Simulation summary

Calculations on the reaction Si2H6(g) → SiH3* + SiH3* (dissociative adsorption) at neighbouring atoms of two dimers in one row (bare Si and bare Si) on 2×1-reconstructed Si(001), otherwise H-terminated (surface supercell of 2.36 nm²) with r²SCAN+rVV10 yield a product Si-Si bond distance (shorter of the two bonds formed) of 2.34 angstrom and a product Si-Si bond distance (longer of the two bonds formed) of 2.35 angstrom. Calculations on the reaction SiHCl(g) → SiHCl* (addition to dangling bonds; the Si atom bridges the two sites) at two neighbouring top atoms (bare Si and bare Si) on 4H-SiC (0001) surface with the remaining sites H-covered (surface supercell of 0.98 nm²) with r²SCAN+rVV10 yield a product Si-Si bond distance (shorter of the two bonds formed) of 2.45 angstrom and a product Si-Si bond distance (longer of the two bonds formed) of 2.46 angstrom. Calculations on the reaction Si2H6(g) → SiH3* + SiH3* (dissociative adsorption; SiH3 goes to the Si atom and SiH3 to the Ge atom) at the two atoms of one dimer (bare Si and bare Ge) on otherwise hydrogen-covered Si$_{0.5}$Ge$_{0.5}$(001)-(2×1) surface, epitaxially strained to the Si lattice parameter (−2.0%) (surface supercell of 2.36 nm²) with r²SCAN+rVV10 (remark: one random arrangement of the alloy) yield an interatomic distance of the newly created Si-Si bond in the reaction product of 2.34 angstrom and an interatomic distance of the newly created Si-Ge bond in the reaction product of 2.37 angstrom.